DFT results

Formula & Space group & Theory & Result \\
\hline
tetragonal MgNiO2 & I41/amd, No. 141 & r2SCAN+U & Mg phonon band center 344 cm-1; Ni phonon band center 234 cm-1; O phonon band center 440 cm-1 \\
monoclinic ordered Bi2Te2.5S0.5 & Cm, No. 8 & r2SCAN+rVV10 & Bi phonon band center 69 cm-1; Te phonon band center 92 cm-1; S phonon band center 176 cm-1 \\